First-principles data

double perovskite Ca₂ScSbO₆, self-trapped hole (STH); r2SCAN meta-GGA; self-trapping energy 0.64 eV; trap level above the valence band edge 1.76 eV; structural distortion energy ΔE_dist 1.12 eV; hopping activation energy Ea 0.27 eV
zinc-blende BAs in F4̄3m, diffusion of interstitial Ar, q=0; r2SCAN meta-GGA; three-dimensional migration energy 1.81 eV
2H epsilon-GaSe, paired Ga-on-Se and Se-on-Ga antisites, charge: 0; r2SCAN+rVV10; antisite pair formation energy (nearby sites) 3.97 eV
Ba2MgC6O6N6 in R-3, Mg vacancy; r2SCAN with HSE06 band edges (remark: further charges may be stable); unpaired electron count at charge -1 1; unpaired electron count at charge -2 0.00
alpha-AlAsO₄, As antisite on the Al site; HSE06 hybrid DFT (remark: further charges may be stable); (+2/0) defect level above the top of the valence band 2.57 eV; (+2/0) defect level below the bottom of the conduction band 3.71 eV
Fe₅Si₂B in I4/mcm, (100) facet, Fe termination above Si; r2SCAN meta-GGA; direction-averaged surface stress (tensile positive) 1.3 N/m
SrWON₂ in P1, missing N atom, crystallographic site 1a located at 0.26, 0.71, 0.74; r2SCAN with HSE06 band edges (remark: further charges may be stable); emission bandwidth at 300 K for hole capture by a center of charge +2 0.32 eV
CdZn₃Se₄ in P4̄m2, (001) facet, half a layer of Zn termination above Se and Cd, from the bulk band edges; r2SCAN+rVV10; E_vac − E_VBM 5.6 eV
Cu₂HfTe₂Se in C2/m, Hf-site Nb; r2SCAN with HSE06 band edges; (+1/0) defect level above the top of the valence band 0.24 eV; (+1/0) defect level below the bottom of the conduction band 0.65 eV; (0/−1) defect level above the top of the valence band 0.84 eV; (0/−1) defect level below the bottom of the conduction band 0.05 eV
TlTbS₂ in R3̄m, (101̄4) facet, S termination above TlTb; r2SCAN+rVV10; displacement of surface sulfur atoms away from the middle of the slab -0.10 angstrom
sapphire (Al₂O₃), complex of O-site Cl and O-site F; r2SCAN meta-GGA (remark: the host may rearrange around Cl_O(-1)); E_bind (> 0 is attractive) for Cl(O)′ + F(O)′ → (Cl(O)-F(O))′′ 1.69 eV
Ge(SeO₃)₂ in P2₁/c, Ge-site Al; HSE06 hybrid DFT; (0/−1) defect level above the top of the valence band 0.78 eV; (0/−1) defect level below the bottom of the conduction band 5.05 eV
thortveitite-type Sc₂Ge₂O₇; r2SCAN meta-GGA; closest Ge–O contact distance 1.72 angstrom; closest Sc–O contact distance 2.07 angstrom
CuWO3F2 in P21/m, neutral Cu vacancy, Cu-rich; r2SCAN meta-GGA; defect formation energy without geometry optimisation 6.26 eV
Ba₂Ge₂Te₅ in Pna2₁, Te-site Br, crystallographic site 4a located at 0.08, 0.7, 0.55; r2SCAN+rVV10 with HSE06 band edges; (+1/0) defect level above the top of the valence band 1.09 eV; (+1/0) defect level below the bottom of the conduction band 0.26 eV; (0/−1) defect level above the top of the valence band 1.13 eV; (0/−1) defect level below the bottom of the conduction band 0.22 eV
BaBi₂B₄O₁₀ in P2₁/c, native O interstitial, defect formation energy minimized over growth conditions; r2SCAN with HSE06 band edges; defect formation energy ΔHD,q (q = +2, EF = EV) 0.85 eV; defect formation energy ΔHD,q (q = +1, EF = EV) 1.49 eV; defect formation energy ΔHD,q (q = 0, EF = EV) 2.52 eV; defect formation energy ΔHD,q (q = -1, EF = EV) 4.76 eV; defect formation energy ΔHD,q (q = -2, EF = EV) 6.71 eV